First-principles data

ScBaNaSi₂O₇ in P2₁/m, #11 | HSE | formation enthalpy: -3.1 eV/atom
IrMgGe in P4/nmm, #129, (1 0 0) surface plane, 10.2 Å film | HSE12 | work function φ: 4.4 eV
V4Cr in R-3m | SevenNet-0 (machine-learned potential) | formation enthalpy: -0.1 eV/atom
L12 Pt₃Fe in Pm3̄m, #221, Sc_Pt, 16.7% Sc | GGA-PBEsol (remark: not the ground state) | electronic DOS in a window of about ±0.4 eV centered on the Fermi energy: 0.903 states/eV per atom | DOS spin polarization near EF: -48.25 % | cell spin magnetic moment: 6.721 Bohr magnetons | maximum site-projected spin moment: 2.919 Bohr magnetons
CoBa₂N₂ in I4/mmm, #139, (0 0 1) surface plane, 6.3 Å film | GGA-PBEsol | work function φ: 1.4 eV
InTi₃ in Pm3̄m, #221 | PBEsol+DMFT | long-time d-shell moment in the paramagnet (maximum over sites): 0.296 Bohr magnetons | highest instantaneous on-site magnetic moment of the d electrons: 1.699 Bohr magnetons | effective mass enhancement: 1.320
CsFeCl4 in Pnma, neutral Cl interstitial, 24-atom cell | r2SCAN+rVV10 | cell spin magnetic moment: 19 Bohr magnetons | maximum site-projected spin moment: 3.891 Bohr magnetons
GaCuZr in Pnma, #62, (0 1 0) surface plane, 8.3 Å film | GGA-PBEsol | electronic DOS in a window of about ±0.2 eV centered on the Fermi energy: 0.889 states/eV per atom
Cd₃Ni in Pm3̄m, #221, (1 1 1) surface plane, 4.7 Å film | r²SCAN | E_surf: 0.7 J m-2
Zn₇AuPt₂ in P3m1, #156, Al_Pt (8-fold site), 1 in 6 | r²SCAN (remark: doubtful) | electronic DOS in a window of about ±0.4 eV centered on the Fermi energy: 0.276 states/eV per atom
BaSrNi2Pb6 in Amm2 | PET-OMat-S (machine-learned potential) | formation enthalpy: -0.3 eV/atom
Mg2ScAu4Al in R-3m, neutral Al vacancy, 32-atom cell, from the pure elements | OFR2 (remark: doubtful: it includes the strain energy of another functional's geometry) | formation enthalpy: 1.3 eV
Ca2ScOsO6 in P21/c, (010) surface, 8.4 Å film | r²SCAN (remark: not the ground state) | magnetic moment: 0.3 Bohr magnetons per atom
Sn₂MnO₂Cl₂ in C2/m, #12, two-dimensional structure, 1 layer | r2SCAN+rVV10 (remark: not the ground state) | average nearest-neighbor distance: 2.248 Å | out-of-plane distance between the outermost atoms: 3.556 Å | cell parameter a: 3.576 Å | cell length b: 12.03 Å
NiAu4Cu3Sn4 in Pmmm, neutral Sn-on-Cu antisite (site 3 of 3), 24-atom cell, from the pure elements | HSE (remark: doubtful: it includes the strain energy of another functional's geometry) | formation enthalpy: 1.2 eV
AgFeKF₆ in C2, #5, (1 0 0) surface plane, 8.8 Å film | PET-OMat-S (machine-learned potential) | E_surf: 0.3 J m-2
AlNi₂Pt₆ in C2/m, #12, (1 0 0) surface plane, 8.1 Å film | r²SCAN | average nearest-neighbor distance: 2.562 Å | geometric slab thickness excluding atomic radii: 6.696 Å | shortest nearest-neighbor distance: 2.485 Å
La2Pt4AlSi3 in C222, Ge substituting for Si (4-fold site), 1 in 9 | r2SCAN+rVV10 (remark: doubtful: it includes the strain energy of another functional's geometry) | substitution energy E_sub: 0.2 eV
Au₅Ta in P6̄2m, #189, (101̄0) surface plane, 17.1 Å film | HSE12s (remark: doubtful: it includes the strain energy of another functional's geometry) | E_surf: 1.4 J m-2
Cs2TaBr6 in P-3m1, (0001) surface, 12.5 Å film | GGA-PBEsol | electronic DOS in a window of about ±0.2 eV centered on the Fermi energy: 1.066 states/eV per atom
Ga₉Cu₂Ca₃ in C2/m, #12, neutral V_Ga (6-fold site), 28-atom cell | GGA-PBEsol | electronic DOS in a window of about ±0.4 eV centered on the Fermi energy: 0.306 states/eV per atom
Mg6InBi5 in P-1, (010) surface, 19.6 Å film | HSE | work function φ: 4.0 eV
ordered AlP₀.₂₅As₀.₇₅ in P3m1, #156, Si_As (site 2 of 3), 1 in 12 | r2SCAN+D4 | substitution energy E_sub: 2.4 eV
Co2FeSi in Fm-3m, Zr substituting for Co, 1 in 16 | GGA-PBEsol | substitution energy E_sub: 1.4 eV
La2Ir3RhSi4 in C222 | r2SCAN+D3(BJ) | electronic DOS in a window of about ±0.4 eV centered on the Fermi energy: 0.382 states/eV per atom
Sr2AgGa in Amm2 | r²SCAN | cell parameter a: 4.710 Å | cell length b: 4.696 Å | c lattice constant: 11.44 Å | mass density: 4.631 g cm⁻³ | average nearest-neighbor distance: 2.979 Å | shortest nearest-neighbor distance: 2.684 Å
CuNiNb₆ in I4/mmm, #139, (1 0 0) surface plane, 4.6 Å film | HSE (remark: doubtful) | electronic DOS in a window of about ±0.2 eV centered on the Fermi energy: 0.796 states/eV per atom
AuBaSbSe₃ in P2₁/m, #11 | GGA-PBEsol | softest optical mode frequency at q = 0 (negative if unstable): 19.60 1/cm
CuNi₂Ti in P4/mmm, #123, (1 1 0) surface plane, 6.4 Å film | HSE12 | work function φ: 4.6 eV
TaCo2Al5 in I4/mmm | GGA-PBEsol | incompressibility: 157 GPa
Mg4ZrZn5 in P4/mmm, (110) surface, 4.5 Å film | HSE | calculated energy gap: 0.0 eV
In₃Pt₁₂Ta in P4/mmm, #123, Ge_In (site 1 of 2), 1 in 6 | r²SCAN | electronic DOS in a window of about ±0.4 eV centered on the Fermi energy: 0.429 states/eV per atom